DFT results

Task: estimate the r²SCAN+rVV10 result for Cd₄Cu₈Se₈Sn₃TaTe₈ (Imm2).
Answer: largest atomic magnetic moment 0.46 μB, magnetic polarization J 0.00 T and energy of the lowest non-ferromagnetic order relative to the ferromagnetic state -19 meV per magnetic atom

Task: estimate the hybrid DFT (HSE06) result for AsMgNa (P4/nmm).
Answer: calculated smallest direct gap 1.78 eV and calculated electronic band gap Eg with SOC included 1.68 eV

Task: estimate the r²SCAN+U, scaled to measurement result for Ca2Ga2GeO7 (P21).
Answer: Mn²⁺ luminescence energy from r2SCAN+U 1.88 eV

Task: estimate the DFT (r2SCAN) result for a neutral V_Ca center in AgCa (Cmcm) (Ca-rich regime).
Answer: defect formation enthalpy ΔHf 2.0 eV